DFT results

crystal & space group & system & theory & remark & result \\
\hline
monoclinic gallium oxide & - & vacant Ga site adjacent to a vacant O site, charge: 0 e, spin: 1/2, sites: Ga (CN 4, avg. Ga–O 1.84 Å) and O (CN 3, avg. O–Ga 1.91 Å), point group: ~Cs & HSE & - & N↑ − N↓ summed over all Ga atoms -0.01 electrons; N↑ − N↓ summed over all O atoms 1.01 electrons \\
gaseous AlMe2(iBu) & - & name: isobutyldimethylaluminium & ωB97M-V without VV10//ωB97X-D3(BJ) & not checked against measurements & isotropic static electronic polarizability 15.4 Å3 \\
α-cristobalite SiO2(101) with 4.9 single silanols per nm² & - & O atom (in C2H7HfO3; bonded to H and Hf; accepting an H bond from O) of the adsorbed product of the step O-Hf(OMe)3* + H2O → O-Hf(OH)(OMe)2* + MeOH (earlier: Hf(OMe)4 monomer binds at O-H and loses OMe as MeOH), coverage 0.61 per nm² & r²SCAN ΔSCF on r²SCAN+rVV10 geometries & not checked against measurements; the product may have lower forms & XPS chemical shift of O 1s vs. O bonded to 2 H in H$_{2}$O(g) -2.22 eV; initial-state O 1s chemical shift referenced to O bonded to 2 H atoms in the free H$_{2}$O molecule 0.29 eV; final-state relaxation contribution to the O 1s chemical shift from oxygen bonded to 2 hydrogen atoms in the free H$_{2}$O molecule -2.51 eV \\
two-atom system of uncharged Ti and Zn in free space & - & state: lowest found, energy reference: free atoms & scalar-relativistic PBE0 & not checked against measurements & interaction energy at a separation of 0.2 Å 11974.4 eV; interaction energy at a separation of 0.25 Å 7271.5 eV; interaction energy at a separation of 0.3 Å 4689.7 eV; interaction energy at a separation of 0.35 Å 3197.2 eV; interaction energy at a separation of 0.4 Å 2280.3 eV; interaction energy at a separation of 0.45 Å 1631.1 eV \\
bare W(110) surface & - & reaction Mo(NtBu)2(NMe2)2 → Mo(NtBu)(NMe2)2* + NtBu* (Mo(NtBu)2(NMe2)2 = bis(tert-butylimido)bis(dimethylamido)molybdenum) at a full inhibitor layer of butanal (bound by butanal → C4H7O* + ½ H2; 4.0 per nm²), surface cell area 1.48 nm², p = 10 Pa & transition-state theory on r²SCAN+rVV10 & not checked against measurements; from a constrained structure, not a true saddle; its electronic state is in doubt; the final products' energy is unknown; with estimated vibrations & log10 of net reaction events per site per second at 150 °C, disregarding competing reactions -77.9; log10 of net reaction events per site per second at 250 °C, disregarding competing reactions -64.3; log10 of net reaction events per site per second at 350 °C, disregarding competing reactions -55.0 \\
interstitial F in amorphous In-Ga-Zn-O with an In:Ga:Zn atomic ratio of 2:1:2 & - & site of a three-coordinate fluoride anion at charge -1, F bound to two Zn atoms at 2.06 and 2.14 Å and one In at 2.10 Å, Fermi energy at the conduction band edge, with respect to ½F$_{2}$ & HISS & a learned potential made the glass; not checked against measurements; one site in one model; includes a lasting rearrangement of the glass & energy of formation for charge state -1 -3.65 eV \\
β-phase Si$_{3}$N$_{4}$ (10-10) surface functionalized with NH$_{2}$ at 4.5 groups/nm² and NH at 4.5 groups/nm² & - & etch step (*N)3Si(NH2) + HCl(g) → (*N)3SiCl + NH3(g) (HCl replacing NH2), periodic slab with a lateral area of 1.32 nm² & r²SCAN+rVV10 & - & bond length d_Si–Cl in the product for the bond formed in the reaction 2.11 Å \\
a-GaZnO (Ga:Zn = 5:1) & - & Zn atom (bonded to 4 O; 3.41 Å from the defect) at interstitial H (charge -1; as a hydroxyl; nearest metals Ga at 2.3 Å, Ga at 2.4 Å, Ga at 2.4 Å, Ga at 2.9 Å and Ga at 3.0 Å) & r²SCAN & not checked against measurements; a learned potential made the glass; metals trap two of the electrons, and in HSE06 such forms are almost never as stable as charge +1; without the cell's charged background, about 0.2 eV higher per unit of positive charge; with the core hole its sign may differ & Zn 1s XPS binding energy shift (initial-state approximation) referenced to the mean of all Zn sites in the defect-free film -0.07 eV; ΔE$_{B}$(Zn 1s, initial state) with respect to the same site in the defect-free cell -0.46 eV \\
Σ5 (001) twist grain boundary in L12 Al3Sc & - & - & RPBE & not checked against measurements; the cut leaves faces that lie above the crystal's plain ones & work of separation (W$_{sep}$) 1.79 J m-2 \\
otherwise bare Si(001)-2×1 & - & band of the Si-H stretch of SiH bonded to Ge and two Si (one mode per cell) at the reacting site before the step H* + H* → H2(g) (at the two atoms of one dimer (Si-H and Ge-H)), lateral cell size 2.4 nm² & GGA-PBEsol & - & harmonic frequency 2104 cm^-1 \\
an extra Al atom in amorphous Cu50Ta50 & - & relaxed from the largest voids, mean over sites & r²SCAN & this method missed its lab check; a learned potential made the glass; single hops understate the barrier to diffusion & lowest single-hop migration barrier 1.14 eV \\
tetragonal Ni$_{12}$P$_{5}$ & - & at the r2SCAN equilibrium geometry & HSE06 + Boltzmann transport with a constant mean free path & the same calculation in r2SCAN missed its lab check & low-field ordinary Hall constant at 295 K for a field applied along the a direction (positive if hole-like) -0.119 ×10⁻¹⁰ m³/C; 295 K low-field ordinary Hall coefficient (B along c, electrons negative, holes positive) 0.840 ×10⁻¹⁰ m³/C; ordinary R$_{H}$ at 295 K (low-field limit, directional average, negative if electron-like) 0.201 ×10⁻¹⁰ m³/C \\
TiRu & Pm-3m & V_Ti–H complex, H coordinated by 2 Ru and 2 Ti & r²SCAN & - & net Bader charge of hydrogen -0.24 e; hydrogen atomic volume V from Bader partitioning 4.6 Å3 \\
O/diamond(100), coverage 15.8 O nm⁻², adsorbed on the clean 2×1 reconstruction with symmetric dimers & - & lateral cell area of 1.01 nm² & r²SCAN+rVV10 & a rebuilt layer, which a real surface needn't reach; r2SCAN+rVV10's magnetism here may be an artefact & mean net atomic charge (Bader) before modification, surface C that gains 1 added O neighbours -0.02 e; Q$_{Bader}$ (mean, after modification) of surface C bonded to 1 added O 0.70 e; d$_{bb}$(C–C), mean over intact back bonds, before modification, surface C bonded to 1 added O 1.531 Å; average length of the unbroken C–C back bonds after surface modification, for surface C atoms with 1 added O attached 1.556 Å \\
gaseous Mo(NtBu)(NMe2) & - & name: (tert-butylimido)(dimethylamido)molybdenum & B2GP-PLYP-D3(BJ)//ωB97X-D3(BJ) & the doublet is spin-contaminated, so the true gap may differ much & electronic energy of the doublet relative to the quartet 0.51 eV \\
bare, unpassivated (110) RuAl & - & surface Al atom (bonded to 6 Ru and 2 Al, and to F of the adsorbate; 0.2 Å above the adsorbate-free surface's top heavy atom; one of 2 alike) beside intact adsorbed TiF4, coverage 1.00 × 10¹⁴ cm⁻² & r²SCAN ΔSCF on r²SCAN+rVV10 geometries & its lab check passed, but had no case like this & Al 2p3/2 binding energy shift relative to the substrate peak 0.74 eV; Al 2p3/2 initial-state shift vs. the substrate line 0.77 eV; final-state component of the Al 2p3/2 CLS (referenced to the substrate line) -0.03 eV \\
gaseous SiCl3OCH3 & - & at 10 Pa with 100 Pa N$_{2}$ as the bath gas & unimolecular rate theory on ωB97M-V//PBE0-D3(BJ) & this method missed its lab check on main-group rates & log10(k$_{tot}$/s⁻¹) for one-step unimolecular decomposition at 100 °C -35.0; log10(k$_{tot}$/s⁻¹) for one-step unimolecular decomposition at 200 °C -24.8; log10(k$_{tot}$/s⁻¹) for one-step unimolecular decomposition at 300 °C -18.1; log10(k$_{tot}$/s⁻¹) for one-step unimolecular decomposition at 400 °C -13.1; temperature at which the overall one-step unimolecular dissociation rate reaches 0.01 s⁻¹ 770 °C \\
Al/Ni-terminated NiAl(110) with adsorbed AlCl3 & - & - & RPBE//rev-vdW-DF2 & the same calculation in rev-vdW-DF2 missed its lab check & E$_{ads}$ (negative if bound) -0.78 eV; energy of formation from Al(s), HCl(g) and H$_{2}$(g) -3.67 eV \\
Ga-site Ge with added H close to the a-HfO$_{2}$/a-InGa$_{3}$Zn$_{2}$O$_{8}$ interface & - & 3.3 Å from interface 1 on the amorphous InGa$_{3}$Zn$_{2}$O$_{8}$ side & HSE & one site in one model; includes a wider rearrangement of the stack; not checked against measurements & defect passivation energy, H$_{2}$ molecule reference, mid-gap Fermi level of amorphous InGa$_{3}$Zn$_{2}$O$_{8}$ (negative = energy released) -1.93 eV \\
two-atom system of uncharged He and Ar in free space & - & pair potential normalized to the Coulomb repulsion of the bare nuclei, lowest electronic state obtained & scalar-relativistic r²SCAN & this method missed its lab check on noble gases' repulsion below 80 eV & screening function at an interatomic distance of 0.6 Å 0.0894; screening function at an interatomic distance of 0.7 Å 0.0678; screening function at an interatomic distance of 0.8 Å 0.0551; screening function at an interatomic distance of 0.9 Å 0.0464; screening function at an interatomic distance of 1 Å 0.0382; screening function at an interatomic distance of 1.1 Å 0.0311 \\
reaction TiF* + H* → Ti* + HF* on Si/Ti-terminated C54-TiSi2(131) (axes a < b < c) & - & - & harmonic transition-state theory on rev-vdW-DF2 & this method missed its lab check on barriers; only an estimate, as no saddle converged & lg(k$_{f}$/s⁻¹) at 200 °C, site-normalised, unit coverages -7.5; lg(k$_{f}$/s⁻¹) at 300 °C, site-normalised, unit coverages -3.8; lg(k$_{f}$/s⁻¹) at 400 °C, site-normalised, unit coverages -1.1; log10 of the backward rate constant in site⁻¹ s⁻¹ at 300 °C and unit coverages 13.1 \\
aqueous conversion of [Ni(H2P2O7)(H2O)5] (octahedral, triplet, ligand bound by 1 phosphoryl O, protonated at phosphoryl O ×2) to [Ni(H2P2O7)(H2O)4] (octahedral, triplet, ligand bound by 2 phosphoryl O, protonated at phosphoryl O ×2) & - & balanced by liquid water; ligand, in any protonation state: pyrophosphate & ωB97M-V/SMD//B3LYP-D4 with no outer waters & not checked against measurements & standard Gibbs energy change at 25 °C -12.1 kJ mol⁻¹ \\
substitutional fluorine on the oxygen site in an orthorhombic Hf$_{0.5}$Zr$_{0.5}$O$_{2}$ capacitor with TiN(111) top and bottom electrodes & - & N = 6.3×10¹³ cm⁻², 1.4 Å from the electrode's outermost plane at interface 2, site with 2 Hf and 3 Ti bonds & r²SCAN & one site in one model; the defect moves or rebonds away from this site; not checked against measurements & formation energy with E$_{F}$ at the electrode Fermi level, relative to F$_{2}$ and O$_{2}$ molecules 0.99 eV \\
the reaction CH2N* → CH2* + N* on Ru/Si-terminated CsCl-type RuSi(110) & - & - & optB88-vdW//rev-vdW-DF2 & not checked against measurements & reaction energy with each species adsorbed separately 0.96 eV \\